Simulation summary

With optB88-vdW//rev-vdW-DF2, we obtain for loss of one F atom from adsorbed SiClF2 to the surface, forming SiClF* and F*, on Si-terminated WSi2(112) in the tetragonal phase (remark: not checked against measurements) a reaction energy with each species adsorbed separately of -0.11 eV.

With r²SCAN+rVV10, we obtain for charge-compensated La-doped tetragonal ZrO2 (P42/nmc) with La on 6.25% of cation sites and vacancies on 1.56% of O sites (clamped to the polar phase's (111) plane at +2% biaxial strain, in its own lowest orientation, one quasi-random Zr30La2O63 cell) (remark: not checked against measurements; the tetragonal cell is distorted, and is tetragonal only on average) a mean electronic dielectric constant of 5.00.